r²SCAN predicts that the point defect F<sub>i</sub><sup>0</sup> in AlTi<sub>2</sub>BaO<sub>6</sub> (Cm) (30-atom host supercell) has a largest shift of a host atom of 0.267 Å. r²SCAN gives a neutral Hf interstitial in Hf3GaC (Cmcm) (30-atom cell) a largest shift of a host atom of 0.807 Å. r²SCAN predicts that the point defect O<sub>i</sub><sup>0</sup> in Cr<sub>4</sub>W (I4/m) (25-atom host supercell) has a largest shift of a host atom of 0.378 Å. r²SCAN gives the point defect V<sub>Zr</sub><sup>0</sup> in WZrN (P4/nmm) (24-atom host supercell) a largest shift of a host atom of 0.183 Å.